Simulation summary

With DFT-LDA, we obtain for Al-site Si (Si_Al) (next to 10 Al and 3 Co) in hexagonal Al5Co2 (P6_3/mmc) (substituted fraction x = 1/20) (remark: doubtful: it includes the strain energy of another functional's geometry) a substitutional energy of 0.39 eV. With DFT (PBEsol), we obtain for N-site C (C_N) (site 8 of 8) in monoclinic Si5GeN8 (Cc) (substituted fraction x = 1/16) a substitutional energy of 3.90 eV. With r2SCAN+D3(BJ)-ATM, we obtain for N-site S (S_N) (site 3 of 4) in trigonal MoWN2 (P3m1) (substituted fraction x = 1/16) a substitutional energy of 1.97 eV. With DFT (PBEsol), we obtain for a substitutional Zn impurity (Zn_Ni) in Ni (substituted fraction x = 1/27) a substitutional energy of -0.45 eV. With DFT (PBEsol), we obtain for S-site Br (Br_S) in rock-salt BaS (substituted fraction x = 1/16) (remark: doubtful) a substitutional energy of 0.30 eV. Calculations on Sn-site Hf (Hf_Sn) in cubic TiSnBa2O6 (Fm-3m) (substituted fraction x = 1/4) with r2SCAN+rVV10 (remark: doubtful: it includes the strain energy of another functional's geometry) yield a substitutional energy of -5.93 eV. Calculations on Te-site I (I_Te) in trigonal Hf2S2SeTe (P3m1) (substituted fraction x = 1/4) with r2SCAN+D3(BJ) yield a substitutional energy of -0.18 eV. With DFT (PBE), we obtain for Sb-site As (As_Sb) in tetragonal BiLa4Sb (I4mm) (substituted fraction x = 1/5) a substitutional energy of -0.13 eV.